Ba2N2Br (space group No. 15); r2SCAN+SOC (remark: doubtful: it includes the strain energy of another functional's geometry); E_f -1.4 eV per atom
LaSrI5 (space group No. 15); AM05; E_f -1.8 eV per atom